formula	space group	system	theory	remark	result	expt.
GaPO4	C2221	(110) surface, 5.0 Å film	GGA-PBEsol	-	valence band maximum below the vacuum level 8.36 eV	-
In3PAsSb (010)	Cm	8.9 Å film	r²SCAN	-	calculated direct band gap 1.280 eV	-
alpha-GeTe	R3m	(11-20) surface, 4.2 Å film	PBE0@PBE	-	calculated bandgap 1.44 eV	bulk GeTe (R3m): optical gap 0.8 eV (crystalline, approximate absorption edge, probably Burstein-shifted above the true gap)
Ga2AlP3 (010)	Imm2	11.7 Å film	PBE+D3(BJ)	doubtful: it includes the strain energy of another functional's geometry	E_surf 0.98 J m-2	-
AgCuAl	-	thin film exposing the (100) face, about 8 Å thick	GGA-PBE	-	E_vac − EF 4.10 eV	-
CdGeAs2	-	thin film exposing the (110) face, about 8 Å thick (on the ordered crystal's own axes), with N for the outermost As	PBE+D3	-	valence band maximum below the vacuum level 4.81 eV	-
Zr2GeSiO8	I-4	neutral Zr vacancy (site 1 of 2), 24-atom cell	GGA-PBE	doubtful	total spin magnetic moment of the cell 4 Bohr magnetons; largest atomic spin magnetic moment 0.471 Bohr magnetons	-
rock-salt ZrC (110)	-	5.0 Å film	PET-OMAD-S (machine-learned potential)	-	E_surf 3.58 J m-2	ZrC (Fm-3m): mean surface energy 0.9 J/m²
In3Ga5Se8	Cm	atomically thin sheet, 1 layer	PBE+D3(BJ)	-	valence band maximum below the vacuum level 5.83 eV	-
TiOBr	Pmmn	atomically thin sheet, 2 layers	rev-vdW-DF2	doubtful	cleaving energy 0.23 J m-2	-
K4SrSe2F2	P4/mmm	substitutional Sb impurity at the Se site (4-fold site), 12.5% Sb	PBE+D3(BJ)	-	total spin magnetic moment of the cell 1.001 Bohr magnetons	-
Ca2CuO3 (001)	Immm	6.0 Å film	LDA	-	E_vac − EF 2.68 eV	-
BAs	P63/mmc	sheet, 1 layer	rev-vdW-DF2	-	cleaving energy 0.32 J m-2	-
TiFeSb4	I422	-	GGA-PBE	-	a-axis lattice constant 6.647 Å; lattice parameter c 5.748 Å; mass density 7.725 g/cm3; average nearest-neighbour interatomic distance 2.883 Å; shortest nearest-neighbor distance 2.874 Å	-
RuIr	P4/mmm	(110) surface, 11.4 Å film	PET-OMat-S (machine-learned potential)	-	E_surf 3.11 J m-2	-
Fe2AlB2 MAB phase (100)	-	5.8 Å film	r²SCAN	-	D(E) averaged from about 0.2 eV below to about 0.2 eV above EF 0.535 states/eV per atom; spin polarisation near the Fermi level -24.63 %; largest atomic spin magnetic moment 2.048 Bohr magnetons	-